Computed values

We ran PBEsol on MgZnSe2 in P-4m2 (+1.5% shear strain between [100] and [001]) and found that its E_strained − E_unstrained is 0.452 meV atom⁻¹ and its τ_shear is 0.396 GPa.
When TiTaCu2Ge4 in P4mm is calculated with HSE06 (remark: doubtful: it includes the strain energy of another functional's geometry), the formation energy per atom is -0.31 eV/atom.
We ran r²SCAN on CuIrW in P4/nmm and found that its e-ph resistivity at 300 K (I ∥ ab) is 12.88 micro-ohm cm, its phonon-limited electrical resistivity ρc at 300 K is 31.80 micro-ohm cm, its electron-phonon coupling constant λ is 0.461 and its electron mean free path at 300 K is 5.410 nm.
We ran LDA on RhLi3O4 in Cmmm ((010) in-plane biaxial strain of -2%) and found that its maximum spin magnetic moment on a single atom is 0.863 μ_B.
When scheelite NbLuO4 is calculated with WC, the theoretical VBM–CBM gap is 3.73 eV.
We ran r²SCAN on BiZn3ClI2 in Pm and found that its minimum optical phonon frequency ω_min at the Γ point (imaginary modes negative) is -48.80 1/cm.
We ran r²SCAN on Nb5MoC3N3 in P3m1 and found that its e-ph resistivity at 300 K (I ∥ ab) is 26.78 micro-ohm cm, its phonon-limited electrical resistivity ρc at 300 K is 89.39 micro-ohm cm, its electron-phonon coupling constant λ is 0.436 and its electron mean free path at 300 K is 5.139 nm.
We ran SevenNet-l3i5+D3(BJ) (machine-learned potential) on TaLaMg2O6 in R-3 and found that its formation energy per atom is -2.95 eV/atom.